1. aqueous-phase reaction between H2O and SiH(SiH3)(OSiH3)2 forming Si(OH)(SiH3)(OSiH3)2 and H2, 1 M undissociated species in pure water, implicit solvent only: r2SCAN-D4/SMD//B3LYP-D4 (remark: checked against only a few measurements) Gibbs energy of reaction at 25 °C -97.6 kJ/mol